Simulation summary

Task: estimate the scalar-relativistic r²SCAN result for the phosphorus–cadmium neutral-atom pair in isolation (lowest electronic state found, spin-unrestricted).
Answer: expectation value of the S² operator with the atoms 2 Å apart 0.76, expectation value of the S² operator with the atoms 2.2 Å apart 3.76, expectation value of the S² operator with the atoms 2.4 Å apart 3.76 and expectation value of the S² operator with the atoms 2.6 Å apart 3.77